Calculated properties

At the DFT-LDA level, a sheet of In2SeS (two layers, parallel, S over In) shows a bilayer E$_{bind}$ per unit area of 0.165 J/m2.

According to PBEsol+D3(BJ), a sheet of GaTeSiAs (two layers, parallel, Te over Si) has a bilayer E$_{bind}$ per unit area of 0.574 J/m2.

At the r2SCAN+D3(BJ) level, a free-standing 2D crystal of GaSe (two layers, parallel, Se over a deeper Se) shows a bilayer E$_{bind}$ per unit area of 0.248 J/m2.

According to PET-OMAD-S+D3(BJ) (machine-learned potential), a sheet of PbZnSeTe (two layers, parallel, Se over Zn) has a bilayer E$_{bind}$ per unit area of 0.486 J/m2.